Simulation summary

LaIr4Ge6 (I-42m) by r²SCAN => zz component of the Ir electric-field-gradient tensor in its principal axis system 9.52 ×10²¹ V/m², electric field gradient asymmetry η at the iridium nucleus 0.49
PrPt2 (Fd-3m) by r²SCAN => zz component of the Pt electric-field-gradient tensor in its principal axis system -22.2 ×10²¹ V/m², electric field gradient asymmetry η at the platinum nucleus 0.00
AgAuZn (Imm2) by r²SCAN => zz component of the Au electric-field-gradient tensor in its principal axis system 6.58 ×10²¹ V/m², electric field gradient asymmetry η at the gold nucleus 0.15, Au quadrupolar coupling magnitude 87.1 MHz, highest zero-field quadrupole resonance frequency of the Au nuclei 43.7 MHz
AuSn4As2 (P-1) by r2SCAN+rVV10 => zz component of the Au electric-field-gradient tensor in its principal axis system 5.62 ×10²¹ V/m², electric field gradient asymmetry η at the gold nucleus 0.83, Au quadrupolar coupling magnitude 74.4 MHz, highest zero-field quadrupole resonance frequency of the Au nuclei 41.2 MHz
NbNiAuZn (P4mm) by r²SCAN => zz component of the Nb electric-field-gradient tensor in its principal axis system 0.06 ×10²¹ V/m², Nb quadrupolar coupling magnitude 0.460 MHz, highest zero-field quadrupole resonance frequency of the Nb nuclei 0.077 MHz
IrPtBi4 (P2/m) by r2SCAN+rVV10 => zz component of the Ir electric-field-gradient tensor in its principal axis system -10.8 ×10²¹ V/m², electric field gradient asymmetry η at the iridium nucleus 0.31, Ir quadrupolar coupling magnitude 213 MHz, highest zero-field quadrupole resonance frequency of the Ir nuclei 108 MHz, zz component of the Pt electric-field-gradient tensor in its principal axis system -10.5 ×10²¹ V/m², electric field gradient asymmetry η at the platinum nucleus 0.43
LaNiPtZn (R3m) by r²SCAN => zz component of the Pt electric-field-gradient tensor in its principal axis system 29.3 ×10²¹ V/m², electric field gradient asymmetry η at the platinum nucleus 0.00
IrAgBi6 (C2/m) by r2SCAN+rVV10 => zz component of the Ir electric-field-gradient tensor in its principal axis system -4.45 ×10²¹ V/m², electric field gradient asymmetry η at the iridium nucleus 0.38, Ir quadrupolar coupling magnitude 87.9 MHz, highest zero-field quadrupole resonance frequency of the Ir nuclei 45.0 MHz, zz component of the Ag electric-field-gradient tensor in its principal axis system 1.85 ×10²¹ V/m², electric field gradient asymmetry η at the silver nucleus 0.18
NiPtTe2 (R3m) by r2SCAN+rVV10 => zz component of the Pt electric-field-gradient tensor in its principal axis system 7.16 ×10²¹ V/m², electric field gradient asymmetry η at the platinum nucleus 0.00
Pt3Ag3Au (P63/m) by r²SCAN => zz component of the Pt electric-field-gradient tensor in its principal axis system -3.94 ×10²¹ V/m², electric field gradient asymmetry η at the platinum nucleus 0.54, zz component of the Au electric-field-gradient tensor in its principal axis system 7.63 ×10²¹ V/m², electric field gradient asymmetry η at the gold nucleus 0.00
Y4Ru2Pt (R-3m) by r²SCAN => zz component of the Pt electric-field-gradient tensor in its principal axis system 0.99 ×10²¹ V/m², electric field gradient asymmetry η at the platinum nucleus 0.00
MnRh8Pt2 (C2/m) by r²SCAN => zz component of the Pt electric-field-gradient tensor in its principal axis system -1.23 ×10²¹ V/m², electric field gradient asymmetry η at the platinum nucleus 0.55
Sr2Ca2Zn (I4/mmm) by r²SCAN => zz component of the Sr electric-field-gradient tensor in its principal axis system -3.46 ×10²¹ V/m², electric field gradient asymmetry η at the strontium nucleus 0.28, Sr quadrupolar coupling magnitude 25.5 MHz, highest zero-field quadrupole resonance frequency of the Sr nuclei 4.23 MHz, zz component of the Ca electric-field-gradient tensor in its principal axis system 0.71 ×10²¹ V/m², electric field gradient asymmetry η at the calcium nucleus 0.13
KHgI3·H2O (Pna21) by r2SCAN+rVV10 => zz component of the Hg electric-field-gradient tensor in its principal axis system -17.1 ×10²¹ V/m², electric field gradient asymmetry η at the mercury nucleus 0.87
Ba5SrPd4 (C2/m) by r²SCAN => zz component of the Sr electric-field-gradient tensor in its principal axis system 0.21 ×10²¹ V/m², electric field gradient asymmetry η at the strontium nucleus 0.24, Sr quadrupolar coupling magnitude 1.56 MHz, highest zero-field quadrupole resonance frequency of the Sr nuclei 0.259 MHz
V3Ru3Pt2 (Pmmm) by r²SCAN => zz component of the Pt electric-field-gradient tensor in its principal axis system -3.69 ×10²¹ V/m², electric field gradient asymmetry η at the platinum nucleus 0.63
Sr2AuGeSi2 (Fmmm) by r²SCAN => zz component of the Au electric-field-gradient tensor in its principal axis system 35.9 ×10²¹ V/m², electric field gradient asymmetry η at the gold nucleus 0.37, Au quadrupolar coupling magnitude 475 MHz, highest zero-field quadrupole resonance frequency of the Au nuclei 243 MHz
PtAg4Au3 (C2/m) by r²SCAN => zz component of the Pt electric-field-gradient tensor in its principal axis system -8.21 ×10²¹ V/m², electric field gradient asymmetry η at the platinum nucleus 0.63
BaAuF4 (I4/mcm) by r²SCAN => zz component of the Au electric-field-gradient tensor in its principal axis system 2.77 ×10²¹ V/m², electric field gradient asymmetry η at the gold nucleus 0.34
Y2RhIrGa4 (Amm2) by r²SCAN => zz component of the Ir electric-field-gradient tensor in its principal axis system 11.1 ×10²¹ V/m², electric field gradient asymmetry η at the iridium nucleus 1, Ir quadrupolar coupling magnitude 219 MHz, highest zero-field quadrupole resonance frequency of the Ir nuclei 126 MHz
Fr5AuH4 (Immm) by r2SCAN+rVV10 => zz component of the Au electric-field-gradient tensor in its principal axis system 2.24 ×10²¹ V/m², electric field gradient asymmetry η at the gold nucleus 0.20, Au quadrupolar coupling magnitude 29.6 MHz, highest zero-field quadrupole resonance frequency of the Au nuclei 14.9 MHz
NiIr2 (Immm) by r²SCAN => zz component of the Ir electric-field-gradient tensor in its principal axis system -5.99 ×10²¹ V/m², electric field gradient asymmetry η at the iridium nucleus 0.03
ordered Hg0.5Zn0.5O (Pna21) by r²SCAN => zz component of the Hg electric-field-gradient tensor in its principal axis system -64.0 ×10²¹ V/m², electric field gradient asymmetry η at the mercury nucleus 0.09, Hg quadrupolar coupling magnitude 599 MHz, highest zero-field quadrupole resonance frequency of the Hg nuclei 300 MHz
MoCrNiIr (Pmmm) by r²SCAN => zz component of the Ir electric-field-gradient tensor in its principal axis system -6.23 ×10²¹ V/m², electric field gradient asymmetry η at the iridium nucleus 0.08, Ir quadrupolar coupling magnitude 123 MHz, highest zero-field quadrupole resonance frequency of the Ir nuclei 61.5 MHz